We ran PET-OMat-S (machine-learned potential) on BiSr<sub>4</sub>Br<sub>5</sub>(010) [C2/m] (9.2 Å film) and found that its surface energy γ is 0.3 J/m².

When In substituting for Ga in GaAl3As3Sb [Amm2] (25% In) is calculated with HSE06, the a-axis lattice constant is 4.126 angstrom, the b lattice parameter is 8.251 angstrom, the unit cell dimension c is 11.66 angstrom, the doped-site bond distance d<sub>avg</sub>, averaged over the 4 nearest neighbours is 2.654 angstrom and the volume change per atom is 1.229 %.

We ran r2SCAN on Ru<sub>2</sub>Ta<sub>16</sub>C<sub>9</sub> [C2/m] (middle pair) and found that its closest separation of the Ru atom pair is 4.288 angstrom.

We ran r2SCAN on a neutral Si vacancy defect (4-fold site) in InPt<sub>4</sub>La<sub>2</sub>Si<sub>3</sub> [P-4m2] (30-atom cell) and found that its average outward displacement of the defect's nearest neighbors is 0.282 angstrom and its maximum host-atom displacement is 0.289 angstrom.

We ran r2SCAN on LiPtCa<sub>2</sub> [Cm] and found that its calculated band gap is 0.0 eV.

We ran r2SCAN on a neutral Te-on-Mn antisite defect (next to 6 Te and 1 Ti) in CrTiMn<sub>2</sub>Te<sub>6</sub> [R3] (30-atom cell) and found that its average outward displacement of the defect's nearest neighbors is 0.176 angstrom and its maximum host-atom displacement is 0.281 angstrom.

When a Na-on-Ca substitution in scheelite-type calcium molybdenum oxide (1 in 8) is calculated with SOGGA (remark: doubtful: the moment doesn't fit the electron count, so bands are partly filled on this k-mesh), the net spin magnetisation per cell is 0.551 μB and the largest single-site spin moment (m<sub>max</sub>) is 0.024 μB.

We ran rev-vdW-DF2 on Au<sub>3</sub>Zr(100) [Pmmn] (12.0 Å film) (remark: doubtful: it includes the strain energy of another functional's geometry) and found that its surface energy γ is 1.5 J/m².

We ran r2SCAN-L on LaIrSiP [P4/nmm] and found that its near-Fermi-level density of states (DOS, window half-width ≈ 0.4 eV) is 0.336 states/eV per atom.

When a Ru-on-Ti substitution in lithium niobate-type magnesium titanium trioxide (1 in 8) is calculated with HSE06 (remark: doubtful: differences from other cells or methods may come from unequal k-meshes, smearings or other settings), the largest single-site spin moment (m<sub>max</sub>) is 1.577 μB.

We ran PBEsol on Ru<sub>2</sub>YGeP [I4mm] and found that its near-Fermi-level density of states (DOS, window half-width ≈ 0.4 eV) is 0.388 states/eV per atom.

When the (100) surface of Fr2TaOCl5 [I4mm] (10.6 Å film) is calculated with HSE06, the average nearest-neighbour interatomic distance is 2.542 angstrom, the slab thickness between the outermost nuclei is 10.51 angstrom and the minimum interatomic distance is 1.730 angstrom.